Computed values

Formula & Space group & Theory & ΔH$_{f}$ [eV atom⁻¹] \\
\hline
OsLa$_{2}$ & No. 62 & revTPSS & 0.01 \\